DFT results

1. CHCNH2 adsorbed on Al/Cu-terminated θ-CuAl2(101): optB88-vdW//rev-vdW-DF2 (remark: the same calculation in rev-vdW-DF2 missed its lab check on binding energies) Gibbs adsorption energy within the harmonic approximation at 200 °C and 10 Pa -1.15 eV, Gibbs adsorption energy within the harmonic approximation at 300 °C and 10 Pa -0.87 eV, Gibbs adsorption energy within the harmonic approximation at 400 °C and 10 Pa -0.60 eV
2. CH3C(CH2)CH3 adsorbed on Ni(111): r2SCAN+rVV10//rev-vdW-DF2 (remark: the same calculation in rev-vdW-DF2 missed its lab check on binding energies) Gibbs adsorption energy within the harmonic approximation at 200 °C and 10 Pa -0.06 eV, Gibbs adsorption energy within the harmonic approximation at 300 °C and 10 Pa 0.21 eV, Gibbs adsorption energy within the harmonic approximation at 400 °C and 10 Pa 0.47 eV
3. NO/Rh(100) adsorption system: RPBE//rev-vdW-DF2 (remark: the same calculation in rev-vdW-DF2 missed its lab check on binding energies) Gibbs adsorption energy within the harmonic approximation at 200 °C and 10 Pa -0.94 eV, Gibbs adsorption energy within the harmonic approximation at 300 °C and 10 Pa -0.70 eV, Gibbs adsorption energy within the harmonic approximation at 400 °C and 10 Pa -0.46 eV
4. Al(C$_2$H$_5$)$_2$(acac) on the Al-terminated NiAl(100) slab, acac: acetylacetonate: optB88-vdW//rev-vdW-DF2 (remark: the same calculation in rev-vdW-DF2 missed its lab check on binding energies) Gibbs adsorption energy within the harmonic approximation at 200 °C and 10 Pa -1.78 eV, Gibbs adsorption energy within the harmonic approximation at 300 °C and 10 Pa -1.45 eV, Gibbs adsorption energy within the harmonic approximation at 400 °C and 10 Pa -1.12 eV